Simulation summary

1. the reaction SiF2* → SiF* + F* on Ir(211): harmonic transition-state theory on rev-vdW-DF2 (remark: this method missed its lab check on barriers) log10(k_f/s⁻¹) at 200 °C 3.9, log10(k_f/s⁻¹) at 300 °C 5.4, log10(k_f/s⁻¹) at 400 °C 6.5, log10 of the reverse rate constant in s⁻¹ at 300 °C, per site at unit coverages 6.1, log₁₀ of the surface reaction probability per collision from the gas phase at 300 °C 0.0